one W atom on free-standing monolayer 1H-WSe2 with O in place of one Se of the upper face | rev-vdW-DF2 on r²SCAN+rVV10 geometries (remark: the same calculation in r2SCAN+rVV10 missed its lab check; a lower state that displaces an atom of the sheet isn't counted) | binding energy at the most stable site, relative to the free atom (positive = bound): 3.85 eV | relative energy of the deepest site (zero: adatom on pristine sheet): -2.53 eV
freestanding HfO2 membrane with (001) faces and 6 cation layers, derived from the monoclinic P21/c polymorph, HCl adsorbed on both faces, 1 per 26 Å² on each | PBEsol on r²SCAN+rVV10 geometries (remark: not checked against measurements; sensitive to the arrangement of H) | magnitude of the vacuum-level step across the film: 0.00 eV
clean (110) facet of Mo, MoO2Cl2 adsorbed on a full inhibitor layer of C6H6 (bound by C6H6 → C6H5* + ½ H2; 2.6 per nm²), surface cell area 1.54 nm² | transition-state theory on rev-vdW-DF2//r²SCAN+rVV10 (remark: not checked against measurements; it binds more strongly between the inhibitors; with estimated vibrations) | Ea(molecular desorption, 400 °C) in the Arrhenius rate law: 1.23 eV | decadic logarithm of the molecular desorption rate constant in s⁻¹ at 250 °C: 6.3 | decadic logarithm of the molecular desorption rate constant in s⁻¹ at 400 °C: 9.0 | decadic logarithm of the molecular desorption rate constant in s⁻¹ at 550 °C: 10.6
amorphous In-Ga-Zn-O (In:Ga:Zn = 1:4:1), Ga atom (bonded to 6 O; 3.43 Å from the defect) at interstitial H (charge -1; as a hydroxyl; nearest metals Ga at 2.4 Å, In at 2.4 Å, Ga at 2.6 Å, Ga at 2.7 Å and Ga at 3.3 Å) | DFT-r2SCAN (remark: such values missed their lab check; a learned potential made the glass; metals trap two of the electrons, and in HSE06 such forms are almost never as stable as charge +1; includes a lasting rearrangement of the glass) | quadrupole interaction constant C_Q of the ⁷¹Ga nucleus: 14.1 MHz | quadrupole asymmetry parameter η: 0.59